Calculated properties

When a neutral Cs self-interstitial (Cs(i)) in Cs2SrPb2Se4 (space group C2/m, No. 12) (27-atom cell, from the pure elements) is calculated with PBEsol (remark: doubtful), the defect formation enthalpy ΔH_f is 0.52 eV. We ran r2SCAN on neutral antisite Si on the S sublattice (SiS) in AuCu2SiS4 (space group I-42m, No. 121) (32-atom cell) and found that its mean outward displacement of first-shell atoms from the defect site is 0.058 Å and its max. displacement of host atoms is 0.231 Å. When AgBS2 (100) (space group P21, No. 4) (13.0 Å film) is calculated with HISS, the calculated direct gap E_g,dir is 2.789 eV. We ran HSE06 on the (11-20) surface of Hf4AuC2P (space group P-6m2) (6.6 Å film) and found that its work function Φ is 3.52 eV. When Ti6Ni2N (100) (space group C2/m, No. 12) (10.1 Å film) is calculated with r2SCAN, the work function Φ is 4.57 eV. When Y4PoTe3 (space group Pm-3m) is calculated with PET-MAD-S 1.6 (machine-learned potential), the Hill shear modulus is 13.70 GPa, the Young's modulus (Voigt–Reuss–Hill average) is 38.14 GPa, the highest Γ-point phonon frequency of the simulation cell is 162.7 1/cm and the ν_VRH is 0.392. We ran r2SCAN on Cl substituting for S (site 1 of 3) in Zn2SSe (space group Pm) (1 in 6) and found that its substitution energy is 1.86 eV. We ran BEEF-vdW on a Ta-on-vanadium substitution (Ta(V)) (site 1 of 4) in TiV8Mo3 (space group P3m1, No. 156) (1 in 24) (remark: doubtful: it includes the strain energy of another functional's geometry) and found that its substitution energy is 0.56 eV. We ran PBEsol on Pb substituting for Mg in MgC2 (space group P42/mnm) (1 in 16) and found that its substitution energy is 3.89 eV. When CoCu3Sn6 (001) (space group P21/c, No. 14) (9.1 Å film) is calculated with HSE06, the DOS within ~0.2 eV of E_F is 0.314 states/eV per atom. When Sn substituting for Ge in Sc3ZnAl3Ge2 (space group P31m) (1 in 6) is calculated with PBEsol, the DOS within ~0.4 eV of E_F is 0.473 states/eV per atom. We ran PBEsol on LaCuAuGe2 (space group I-4m2, No. 119) and found that its lowest zone-center optical phonon frequency (negative if imaginary) is 26.09 1/cm.